First-principles data

Compound, Space group, Case, Theory, "Interatomic distance d_P–C from the defect P, averaged over 3 adjacent C atoms [Å]", B–P bond length at the defect [Å], Total spin moment m_spin [Bohr magnetons]
3C-SiC, "F-43m, #216", "boron–phosphorus defect pair (B_C–P_Si), 3C polytype, charge 0, C3v symmetry", DFT-r2SCAN, 1.841, 1.847, 0